Crystal, Symmetry, System, Theory, Remark, Result
MgZn₇Se₈, F4̄3m, "point defect W_Zn, an ordered alloy, on the 4b site with 4 Se neighbours at a mean 2.47 Å", HSE06 hybrid DFT, -, "nearest-neighbour W–Se distance, charge state +2 2.44 angstrom; distance of the W atom from the lattice site, charge +2 0.03 angstrom; nearest-neighbour W–Se distance, charge state +1 2.49 angstrom; distance of the W atom from the lattice site, charge +1 0.16 angstrom; nearest-neighbour W–Se distance, charge state 0 2.53 angstrom; distance of the W atom from the lattice site, charge 0 0.06 angstrom"
diffusion of the interstitial B along the coincidence interface of Al-terminated θ-CuAl2(001) with O-terminated α-quartz SiO2(0001), -, "matched at 3:5 surface cells, rotated by 15°, SiO2 strained by 3.5% and -0.4%", RPBE, the same calculation in r2SCAN missed its lab check; an idealized interface; some host atoms leave their sites in the lowest form, segregation energy relative to the same defect in bulk CuAl₂ (negative = favourable) -0.77 eV
bare Pt(111) slab, -, "N atom (in C6H14NSi; bonded to 2 C and Si) of reacted SiH3(NiPr2) (split into C6H14NSi (on Pt) and 3 × H (on Pt)), coverage 0.94 per nm²", RPBE ΔSCF on r2SCAN+rVV10 geometries, not checked against measurements; other products may be lower, vacuum-referenced N 1s BE shift (adsorbate-free substrate's work function added) from the gas-phase SiH₃(NiPr₂) value for N with bonds to 2 C and Si -0.20 eV
HfSiO₄, I4₁/amd, "B_Si-B_Si pair, charge -1, spin 1/2, about C1 symmetry, nucleus: O with 1 B at 1.44 Å and 2 Hf at 2.13 to 2.21 Å, 2.48 Å from the atom with the most spin", r2SCAN on HSE06 geometries, this charge is never the stable one, electric quadrupole interaction constant eQV_zz/h of O-17 -3.17 MHz; atomic spin population (Voronoi partitioning) 0.079 electrons
"thermal ALD of Rh on Rh(111) from [RhCl(CO)2]2, then CH3CH(CH3)OH", -, "doses: 10 Pa for 2 s then 100 Pa for 10 s, with 5 s purges", a mean-field microkinetic model on RPBE//rev-vdW-DF2 (worse than guessing on published processes), "this model missed its lab check; the model has no sink for the precursor's carbon, so any that stays limits growth; unlimited, CVD-like growth from an endless supply of gas", net areal density of Rh atoms added per cycle at 200 °C 6.5 atoms/nm²; net areal density of Rh atoms added per cycle at 300 °C 540 atoms/nm²
fourth intermediate in the aqueous cleavage of the Si-N bond of SiF3-NHSi(NH2)3 (a cluster model of silicon nitride) by HF with H3O⁺, -, "3 further explicit waters, etchant at 1 mol/L, its parts already together, associative path; at this point: adduct", ωB97M-V/SMD//B3LYP-D4, -, Si-N Wiberg bond order (bond to the leaving group) 0.39; IAO partial charge of the central Si 1.97 e; IAO atomic charge on the departing N atom -0.96 e; Wiberg bond index of the newly formed Si–O bond 0.52
shorted metal-ferroelectric-metal structure of Pca2_1 Hf₀.₅Zr₀.₅O₂(001) with Ag(110) as top and bottom electrodes, -, "8 cation planes thick, ordered alloy, fcc Ag strained to fit the film, abrupt single-domain model, polarization counted from cubic fluorite", r2SCAN+rVV10, the same calculation in HSE06 missed its lab check; the electrode is strained by up to 6.8%; an electrode reconstructed, Schottky barrier for electrons ΦBn (P away from the contact) 2.72 eV; conduction-band offset from the electrode Fermi level (P toward the interface) 2.25 eV; φBp at the interface where P points from the electrode into the film 1.92 eV; hole barrier Φh at the interface with positive bound polarization charge 2.39 eV
amorphous HfO₂ with a surface OH density of 6.7 nm⁻², -, "surface O atom (bonded to 3 Hf, and to Si of the adsorbate; 3.5 Å below the adsorbate-free surface's top heavy atom) beside intact adsorbed SiH3Cl, coverage 0.84 per nm²", r2SCAN on r2SCAN+rVV10 geometries, "one small patch, and a learned potential made the glass; at best metastable, as a reacted form is lower", "ground-state q_Bader(O) -1.47 e; net Bader charge of the core-ionized oxygen atom, core-hole charge included -0.89 e"
Pt2Al3, P-3m1, "free-standing 1.17 nm thick (10-10) film, 10 atomic layers, both faces Al-terminated, 300 K, current along [1-210]", RPBE on rescaled r2SCAN geometries, not checked against measurements, ballistic conductance per unit width for a Fermi level shift of -0.2 eV 6.15 G₀/nm; ballistic conductance per unit width for a Fermi level shift of -0.1 eV 5.65 G₀/nm; ballistic conductance per unit width for a Fermi level shift of +0.1 eV 5.00 G₀/nm; ballistic conductance per unit width for a Fermi level shift of +0.2 eV 6.35 G₀/nm
HI adsorbed on a (111) iridium surface already carrying 1.9 ethylcyclopentadienyl ligands per square nanometer, -, 1.61 nm² cell, optB88-vdW//rev-vdW-DF2, the same calculation in rev-vdW-DF2 missed its lab check on clean surfaces, E_ads (negative if bound) -0.54 eV
InF₃(011̄2), -, "reaction In* + 3 F* + 3 CF3COOH(g) → In vacancy + In(CF3COO)3(g) + 3 HF(g) at a top In atom (originally bonded to 6 F), 1.17 nm² cell", RPBE//r2SCAN+rVV10, r2SCAN+rVV10 missed its lab check on which materials etch, overall reaction energy per atom removed 2.60 eV
Sc in place of one Si atom 4.6 Å below the Si-terminated NiSi2(111) surface, -, -, rev-vdW-DF2, this method missed its lab check on pure metals, energy to replace one silicon atom with scandium using the elemental solids as reservoirs -0.65 eV
TiSi₂O₆ in the amorphous state, -, "one Ne atom, at one cell's bottleneck, in a ring of 3 Ti, 3 Si and 6 O atoms, centred 2.17 Å from the nearest atom of the undisturbed glass, closest contact Ne to O 2.45 Å, at the transition state", r2SCAN+rVV10, a learned potential made the glass, q_Bader(Ne) -0.04 e; displacement of the most displaced atom of the amorphous host 0.32 angstrom; energy cost of deforming the glass 0.18 eV
reactant complex of the gas-phase reaction Mo(N(CH3)2)4 + Si(OH)(NH2)3 → Mo(OSi(NH2)3)(N(CH3)2)3 + HN(CH3)2, -, singlet; second reactant: a molecular model of a silanol on nitride; surface modeled: silicon nitride, ωB97M-V//ωB97X-D3(BJ), not checked against measurements; spin-contaminated, enthalpy at 298 K with respect to the infinitely separated reactants -33.3 kJ mol⁻¹
"Si(111), with one H on each top Si atom, then modified (added HF: 2.6 per nm²)", -, "recoil ejection of Si2HF3 from the surface, kick along the outward normal to the group Si2HF3 as a whole, which has 2 Si-Si bonds to the surface and whose Si lies 2.96 Å below the highest atom, 1.15 nm² cell at 0 K", r2SCAN meta-GGA, Bader's method divides the host's own bonds unreliably, atoms-in-molecules (AIM) charge on the kicked Si before the impulse 0.86 e; mean Bader charge on the bonded Si neighbors before the kick -0.04 e
Co(iPr-amd)2 adsorbed on Si-terminated CoSi2(111) precovered with 0.7 iPr-amd per nm², -, "1.49 nm² cell, iPr-amd: N,N'-diisopropylacetamidinate", rev-vdW-DF2, this method missed its lab check on clean surfaces, E_ads (negative if bound) -1.53 eV